DFT results

Compound & Symmetry & Functional & Permittivity at 633 nm (ε1) & Permittivity at 633 nm (ε2) \\
\hline
Ni9S8 & Fm-3m & r2SCAN & -0.77 & 17 \\
TiVGa & P4/nmm & r2SCAN & 3.0 & 28 \\